First-principles data

* HfO2 in Pca21: r2SCAN clamped-ion dielectric permittivity ε(∞) 4.70, min. optical phonon freq. 122 cm-1, highest Γ-point phonon frequency including LO–TO splitting 789 cm-1; vs lab value: HfO2 (phase not stated): electronic permittivity = 4 (refractive index squared)
* cesium phosphide (Cs2P3) in Fmmm, #69: HSEsol clamped-ion dielectric permittivity ε(∞) 4.49, min ω_opt(Γ) 21 cm-1, highest Γ-point phonon frequency including LO–TO splitting 545 cm-1
* magnesium zinc oxide (Mg5ZnO6) in C2/m, #12: r2SCAN clamped-ion dielectric permittivity ε(∞) 3.23, min ω_opt(Γ) 185 cm-1, highest Γ-point phonon frequency including LO–TO splitting 696 cm-1, average polar-mode frequency ⟨ω⟩ 324 cm-1
* bismuth nickel oxide (Bi2NiO6) in P312, #149: r2SCAN+U clamped-ion dielectric permittivity ε(∞) 9.93, min ω_opt(Γ) 87 cm-1, highest Γ-point phonon frequency including LO–TO splitting 600 cm-1, average polar-mode frequency ⟨ω⟩ 110 cm-1
* Zn3PBr2Cl in Pm: HSEsol clamped-ion dielectric permittivity ε(∞) 4.23, min ω_opt(Γ) 48 cm-1, highest Γ-point phonon frequency including LO–TO splitting 424 cm-1
* chalcopyrite SnMgAs2 in I-42d, #122: r2SCANh clamped-ion dielectric permittivity ε(∞) 9.04, min ω_opt(Γ) 69 cm-1, highest Γ-point phonon frequency including LO–TO splitting 309 cm-1
* tetragonal lead tellurite: r2SCANh clamped-ion dielectric permittivity ε(∞) 4.66, min ω_opt(Γ) 36 cm-1, highest Γ-point phonon frequency including LO–TO splitting 784 cm-1
* calcium tungstate in I41/a, #88: r2SCANh clamped-ion dielectric permittivity ε(∞) 3.47, min ω_opt(Γ) 86 cm-1, highest Γ-point phonon frequency including LO–TO splitting 943 cm-1; vs lab value: electronic permittivity = 3.75 (scheelite, along c)
* thortveitite-type cadmium pyroarsenate in C2/m, #12: PBE0 clamped-ion dielectric permittivity ε(∞) 3.17, min ω_opt(Γ) 14 cm-1, highest Γ-point phonon frequency including LO–TO splitting 1022 cm-1
* magnesium cadmium selenide (Mg2Cd3Se5) in Cmc21, #36: r2SCAN clamped-ion dielectric permittivity ε(∞) 5.32, min ω_opt(Γ) 39 cm-1, highest Γ-point phonon frequency including LO–TO splitting 308 cm-1
* AgSbSiO5 in Pnna, #52: r2SCAN0 clamped-ion dielectric permittivity ε(∞) 2.98, min ω_opt(Γ) 24 cm-1, highest Γ-point phonon frequency including LO–TO splitting 1099 cm-1
* Sr4As2O in I4/mmm: r2SCAN clamped-ion dielectric permittivity ε(∞) 6.71, min ω_opt(Γ) 49 cm-1, highest Γ-point phonon frequency including LO–TO splitting 395 cm-1, average polar-mode frequency ⟨ω⟩ 59 cm-1, minimum eigenvalue of the static dielectric tensor 25.74